Calculated properties

With optB86b-vdW on r2SCAN geometries, we obtain for a Re-on-Nb substitution (ReNb) in hexagonal niobium disilicide (#180) (rich limits set by the pure elements or spontaneous vacancies, ignoring other compounds) (remark: not checked against measurements) a solution energy (Nb-rich, Re from bulk Re) of 0.93 eV and a solution energy (Si-rich, Re from bulk Re) of -0.67 eV.
With harmonic transition-state theory on optB88-vdW//rev-vdW-DF2, we obtain for SiH3CH3(ads) → SiH2CH3(ads) + H(ads) on C54 TiSi2(111) (Si termination, C6H6 precoverage 1.7 nm⁻²) (1.82 nm² cell) (remark: the same calculation in rev-vdW-DF2 missed its lab check on clean surfaces' barriers; any barrier to entering the layer is left out) a log10 of the reaction probability per collision from the gas (300 °C, if the layer doesn't block it) of -0.5.
Calculations on gaseous Rh(chd) (name: (1,3-cyclohexadiene)rhodium) with G0W0@ωB97X-D3(BJ)//ωB97X-D3(BJ) (remark: not checked against measurements) yield a binding energy of occupied level 1 (counted from the highest, with levels of like energy grouped) of 5.9 eV, a binding energy of occupied level 2 (counted from the highest, with levels of like energy grouped) of 6.9 eV, a binding energy of occupied level 3 (counted from the highest, with levels of like energy grouped) of 7.3 eV, a binding energy of occupied level 4 (counted from the highest, with levels of like energy grouped) of 7.5 eV, a binding energy of occupied level 5 (counted from the highest, with levels of like energy grouped) of 7.8 eV and a binding energy of occupied level 6 (counted from the highest, with levels of like energy grouped) of 7.9 eV.
Calculations on the band of the N-H stretch of hydrogen-bonded NH2 bonded to Hf and Si (the lower in wavenumber of 2 such; one mode per cell) at the reacting site before the step N-HfCl2(NH2)* + NH3 → N-HfCl(NH2)2* + HCl (earlier: HfCl4 binds at N-H and loses Cl as HCl, then NH3 replaces the grafted group's Cl with NH2, releasing HCl) on β-Si3N4(0001) with 6.0 NH2 and 6.0 NH per nm² (1.5 nm² cell) with r2SCAN+rVV10 (remark: not checked against measurements) yield an infrared intensity (per cell, field normal to the surface) of 12 km/mol.
Calculations on a single layer of SnS-type SnTe (at -4% biaxial strain, in a form that is relaxed from a start with the two planes slid opposite ways, and the metals close together between the chalcogens, on the polar form's lattice) with DFT (r2SCAN) (remark: not checked against measurements) yield an energy relative to the polar form of 75.62 meV per 4-atom cell.
Calculations on a metal with a share of the trapped electrons at interstitial H (charge -1; with two electrons trapped on metals) in amorphous InGaZnO4 generated with a cooling rate of 3 K/ps with LAK ΔSCF on r2SCAN geometries (remark: not checked against measurements; a learned potential made the glass; without the cell's charged background, about 0.2 eV higher per unit of positive charge; some sites may ionize in a larger cell; most sites include a lasting rearrangement of the glass; most sites are probably less stable than at charge +1) yield a core-level Ga 2p binding-energy shift (relative to its element's mean in the defect-free film, mean over 11 sites where that is Ga) of -0.49 eV, a core-level Ga 2p binding-energy shift (relative to its element's mean in the defect-free film, lowest of 11 sites where that is Ga) of -1.20 eV, a core-level Ga 2p binding-energy shift (relative to its element's mean in the defect-free film, highest of 11 sites where that is Ga) of -0.12 eV, a core-level Zn 2p binding-energy shift (relative to its element's mean in the defect-free film, mean over 6 sites where that is Zn) of -0.09 eV, a core-level Zn 2p binding-energy shift (relative to its element's mean in the defect-free film, lowest of 6 sites where that is Zn) of -0.25 eV and a core-level Zn 2p binding-energy shift (relative to its element's mean in the defect-free film, highest of 6 sites where that is Zn) of 0.06 eV.
Calculations on polar orthorhombic (Pca21) Hf0.5Zr0.5O2 with La on 6.25% of the cation sites, compensating vacancies on 1.56% of the O sites and uncompensated vacancies on 1.56% of the O sites (stress-free, one quasi-random Hf15Zr15La2O62 cell, uniform polarization reversal with the polar and spacer layers swapping roles) with DFT (PBEsol) (remark: not checked against measurements) yield a switching barrier of 56.1 meV per formula unit, an energy of the reversed state relative to the start, with the dopants left in place of 32.4 meV per formula unit and a spontaneous polarization (half the charge switched along c) of 47.1 μC/cm².
With r2SCAN on HSE06 geometries, we obtain for an Os-on-Zr substitution (OsZr) in monoclinic zirconium(IV) oxide (charge -1, spin 1/2, about C1 symmetry, nucleus: Os with 6 O at 2.01 to 2.21 Å, part of the defect and with the most spin) a net spin on the atom (in its Voronoi cell) of 0.803 electrons.
Calculations on an O atom (bonded to 1 In, 1 Ga and 2 Zn; 3.23 Å from the defect) at an O vacancy (charge 0; the missing O was bonded to 3 In and 1 Zn; nearest metals In at 1.9 Å, Zn at 2.3 Å, In at 2.4 Å, In at 2.5 Å and Zn at 2.8 Å) in amorphous In-Ga-Zn oxide (In:Ga:Zn = 2:1:3) with HSE06 on r2SCAN geometries (remark: such values missed their lab check; a learned potential made the glass; it may ionize in a larger cell; the sign means little, as η is near 1) yield a quadrupole coupling C_Q of ¹⁷O of 2.94 MHz.
With DFT (r2SCAN), we obtain for the Bi-S pair (BiSi–SSi) in c-elemental silicon (charge +1, C3v symmetry, atom: the defect's S, with 3 Si as neighbours) a single-atom (Einstein) wavenumber (stiffest axis, with all other atoms held) of 297 cm-1, a single-atom (Einstein) wavenumber (middle axis, with all other atoms held) of 295 cm-1, a single-atom (Einstein) wavenumber (softest axis, with all other atoms held) of 180 cm-1 and a single-atom (Einstein) wavenumber (stiffest axis, with all other atoms held, 64-site cell, one k-point) of 300 cm-1.
With RPBE at r2SCAN's lattice, we obtain for the C-Cu pair (C_Si–Cu_i) in α-quartz silicon(IV) oxide (#154) (charge 0, C1 symmetry, local vibrational mode: the 3rd highest of 3, in a phonon gap) (remark: its lab check passed, but had no case like this) a harmonic wavenumber of 913 cm-1.
Calculations on a Rh-on-In substitution (RhIn) in cubic diindium trioxide (on the In site with 6 O neighbours at a mean 2.18 Å, net spin 2 μB at charge +2 and 1 μB at charge +1) with HISS + one-dimensional multiphonon theory with HSE06 coupling (remark: the carrier changes its orbital on the way; the host also self-traps holes; from an extrapolated curve; the repulsion is overstated; such values missed their lab check badly, and real capture can be far faster) yield a direct multiphonon capture cross-section at 300 K (hole capture at charge +1) of 1.2e-21 cm².
Calculations on the intermediate in the aqueous oxidation of the Si-C bond of SiF3-CH2SiH3 (a cluster model of SiC or SiCO) by peracetic acid (3 further explicit waters, etchant at 1 mol/L, multistep oxidation; at this point: adduct) with ωB97M-V/SMD//B3LYP-D4 yield a Si-C Wiberg bond order (bond to the leaving group) of 0.71, an intrinsic atomic orbital charge on the central Si of 1.83 e and an intrinsic atomic orbital charge on the leaving C of -1.11 e.
With DFT (LDA), we obtain for (Be, Hf) co-doped layered hexagonal GaN with 4.17% Be and 4.17% Hf on the cation sites, layers held flat (stress-free, one quasi-random Ga44Be2Hf2N48 cell) (remark: not checked against measurements) a lattice constant a of 3.275 Å and a lattice constant c of 4.688 Å.
With rev-vdW-DF2, we obtain for the reaction NiCp(NO)* → Ni(cyclo[CCHCHCHCH])(NO)* + H* on Ni/Si-terminated NiSi(111) precovered with 7.8 Ni per nm² (1.16 nm² cell) (remark: this method missed its lab check on clean surfaces' barriers) an activation barrier from the adsorbed reactant of 0.76 eV and an energy of the transition state relative to the gas-phase reactant of -2.50 eV.
With r2SCAN+rVV10//rev-vdW-DF2, we obtain for Ir(cyclo[C(CH2)CHCHCHCH])(cod)* dissociation on Ir(100) (yielding Ir(cod)* + cyclo[C(CH2)CHCHCHCH]*) (cod: 1,5-cyclooctadiene) (remark: this method puts whole depositions too far uphill; an adsorbate's ring lies on the surface, and has nearly left its metal) a reaction energy (each species adsorbed separately) of -0.92 eV.
With RPBE//rev-vdW-DF2, we obtain for CH3N(CH2)CH3* → CH3N(CH2)CH2* + H*, Al/Cu-terminated η2-CuAl(001), axes b < c < a (remark: not checked against measurements) a reaction energy (each species adsorbed separately) of 0.10 eV.
With rev-vdW-DF2, we obtain for solid Fe(C12H12) (C12H12 has SMILES c1c[cH-]c(CCc2ccc[cH-]2)c1) (molecular crystal, space group Pbca, 8 formula units per primitive cell) a mean Fe-C bond length of 2.025 Å, a shortest intermolecular C-H contact of 2.60 Å, a shortest intermolecular H-H contact of 2.29 Å, a shortest intermolecular C-C contact of 3.59 Å and a shortest intermolecular Fe-C contact of 3.94 Å.
Calculations on atomic O adsorbed on Al-terminated γ-TiAl(110) precovered with 17.5 Al per nm² (1.37 nm² cell) with r2SCAN+rVV10//rev-vdW-DF2 (remark: the same calculation in rev-vdW-DF2 missed its lab check on clean surfaces; the slab's lower magnetic state isn't used) yield a formation energy (against H2O(g) and H2(g)) of -1.93 eV and a change in adsorption energy from the clean surface (positive if weaker) of 0.16 eV.
With ωB97M-V//r2SCAN+rVV10, we obtain for the reaction H2S → SH* + H* (dissociative adsorption) on clean TiO2(110) surface of rutile (1.15 nm² cell) (remark: not checked against measurements; sensitive to the slab's thickness) an adsorption energy before reaction (negative if bound) of -0.78 eV and a reaction energy (from the separated reactants to the product) of -1.00 eV.
With ωB97M-V//ωB97X-D3(BJ), we obtain for the metathesis reaction RuCl4 + SiH2Cl2 → RuHCl3 + SiHCl3 in the gas phase a Eckart tunneling factor at the highest transition state (100 °C) of 1, a Eckart tunneling factor at the highest transition state (200 °C) of 1, a Eckart tunneling factor at the highest transition state (300 °C) of 1 and a Eckart tunneling factor at the highest transition state (400 °C) of 1.
With HSE06 (partly with r2SCAN force constants) + T-matrix and Boltzmann transport, we obtain for interstitial Co (Co_i) in diamond-cubic germanium (charge +1, 2 unpaired electrons, no free-carrier scattering, 1e20 defects/cm³) (remark: the same calculation in r2SCAN missed its lab check on dopants that give free carriers; leaves out scattering by the defect's spin or reorientation) a lattice thermal conductivity at 200 K of 79.5 W/(m K), a lattice thermal conductivity at 400 K of 40.7 W/(m K) and a lattice thermal conductivity at 600 K of 27.3 W/(m K).
With transition-state theory on r2SCAN+rVV10, we obtain for one triplet O2 molecule in a-MgSiO3 (at one cell's bottleneck, in a ring of 2 Mg, 4 Si and 6 O atoms, centred 1.97 Å from the nearest atom of the undisturbed glass, closest contact O to O 2.25 Å) (remark: not checked against measurements; a learned potential made the glass; bonds of the glass change; the search can miss sites where the gas takes an electron or reacts; a lower path may be missing; uncertain by an order of magnitude or more; a real film may be far more permeable) a log10 of the permeability in mol/(m s Pa) (that cell's, dilute gas, 25 °C) of -60.7, a log10 of the permeability in mol/(m s Pa) (that cell's, dilute gas, 200 °C) of -44.1, a log10 of the permeability in mol/(m s Pa) (that cell's, dilute gas, 400 °C) of -35.5 and a log10 of the permeability in mol/(m s Pa) (that cell's, dilute gas, 900 °C) of -26.8.
Calculations on a Ga atom (with a share of the trapped electrons; neighbours O at 1.82, 1.86 and 2.05 Å; nearest metal In at 2.57 Å; 2.34 Å from the defect) at interstitial H (charge -1; as a hydroxyl; nearest metals Ga at 2.3 Å, Zn at 2.4 Å, Zn at 2.7 Å, In at 2.8 Å and Ga at 2.8 Å) in amorphous In-Ga-Zn-O (In:Ga:Zn = 1:3:2) with DFT (r2SCAN) (remark: a learned potential made the glass; metals trap two of the electrons, and in HSE06 such forms are almost never as stable as charge +1; includes a lasting rearrangement of the glass) yield a gain of s electrons in the atom's sphere (relative to the same atom without the defect) of 0.11.
With hybrid DFT (HSE06), we obtain for the Ga-vacancy pair (GaHf–VO) in hafnium zirconate (#7) (polar orthorhombic phase, Hf and Zr in alternate (001) planes, charge 0, spin 1/2, on the O site with 2 Hf and 1 Zr at a mean 2.11 Å, about C1 symmetry, nucleus: O with 1 Ga at 1.99 Å and 2 Zr at 2.01 to 2.13 Å, 1.99 Å from the atom with the most spin) (remark: this charge is never the stable one) a net p spin on the atom (in its PAW sphere) of 0.029 electrons.
Calculations on an O atom (bonded to 1 In and 3 Ga; 2.59 Å from the defect) at interstitial H (charge -1; as H on metal; nearest metals Ga at 1.5 Å, Ga at 1.9 Å, Ga at 2.8 Å, In at 3.0 Å and Ga at 3.1 Å) in a-InGaO (In:Ga = 1:2) with HSE06 on r2SCAN geometries (remark: such values missed their lab check; a learned potential made the glass; usually not the lowest form at this charge) yield a quadrupole coupling C_Q of ¹⁷O of 1.92 MHz.
Calculations on the substitutional Cu-Cl pair (both on Mo sites) in cubic molybdenum (#229) (108-site supercell, 2.60 Å apart, on lattice sites 2.73 Å apart, sharing 1 host neighbour) with PBEsol on rescaled r2SCAN geometries (remark: the same calculation in r2SCAN missed its lab check on indium's pairs in Cu and Ag) yield a binding energy (positive if they attract) of 0.122 eV.
Calculations on the reaction HI* → H* + I* on Ru(0001) precovered with 1.9 chd per nm² (1.59 nm² cell, chd: 1,3-cyclohexadiene) with harmonic transition-state theory on RPBE//rev-vdW-DF2 (remark: the saddle is mainly another motion than the bond's breaking; the reactant is unbound in this method, so this means little) yield a log10 of the forward rate constant in s⁻¹ (200 °C) of 12.9, a log10 of the forward rate constant in s⁻¹ (300 °C) of 12.9 and a log10 of the forward rate constant in s⁻¹ (400 °C) of 12.9.
Calculations on a single germanium atom on the (0001) face of hafnium with r2SCAN+rVV10 (remark: not checked against measurements; the slab's magnetism may be an artefact) yield an adsorption energy from the free atom (negative if bound) of -4.912 eV.
With RPBE, we obtain for Mo_Co at the Si-terminated CoSi2(111)/Ru(0001) coincidence interface (one solute atom per 0.86 nm², matched at 7:13 surface cells, rotated by 5.2°, Ru strained by 2% and 2%) (remark: the same calculation in r2SCAN missed its lab check; an idealized interface, with no sites tried inside the Ru; the conductor would break within itself first) a Rice-Wang change in the work of separation per solute atom (negative if embrittling) (solute on the Ru fracture surface) of 2.00 eV.
Calculations on the gas-phase abstraction Ru(CH2CHCHCH2)(PhEt) + NH2 → Ru(cyclo[C(CHCH3)CHCHCHCHCH])(CH2CHCHCH2) + NH3 (PhEt: ethylbenzene) with r2SCAN-D4//ωB97X-D3(BJ) (remark: the same calculation in ωB97M-V missed its lab check on transition metals' reaction enthalpies) yield a reaction enthalpy at 298 K of -80.7 kJ/mol.
Calculations on the band of the symmetric C-H stretch of CH3 bonded to Si (3 modes per cell) at the reacting site before the step O-SiMe3* + TiCl4 → O-TiCl3* + SiMe3Cl (earlier: SiMe3(NMe2) binds at O-H and loses NMe2 as HNMe2) on hydroxylated α-Al2O3(0001) surface with 15.3 bridging OH groups per nm² (1.4 nm² cell) with r2SCAN+rVV10 (remark: such values missed their lab check in r2SCAN+rVV10) yield a harmonic wavenumber (intensity-weighted mean) of 2998 cm-1, an anharmonic wavenumber (Morse estimate) of 2870 cm-1 and a harmonic wavenumber with D in place of H of 2154 cm-1.